Calculated properties

## CdIn2GeO6 (space group P-6m2), on the lattice of CdIn2SiO6
PBE+D3(BJ) results
mean distance to the nearest neighbour: 1.993 Å
mean distance from the Ge site to its 2 nearest neighbours: 1.790 Å

## InGaSe3 (space group R3c), on the lattice of InGaS3
DFT-PBE results
mean distance to the nearest neighbour: 2.462 Å
mean distance from the Se site to its 4 nearest neighbours: 2.589 Å